Al6NbMo (#12) by r2SCAN meta-GGA → mean distance from the Mo site to its 12 nearest neighbours 2.780 Å